cubic rubidium magnesium fluoride by DFT (r2SCAN) → mean Bader charge (Rb) 0.89 e, mean Bader charge (Mg) 1.80 e, mean Bader charge (F) -0.90 e
C<sub>13</sub>H<sub>11</sub>N<sub>7</sub>O<sub>3</sub> (P2/c) by r2SCAN+rVV10 → mean Bader charge (C) 0.68 e, mean Bader charge (H) 0.23 e, mean Bader charge (O) -1.25 e, mean Bader charge (N) -1.09 e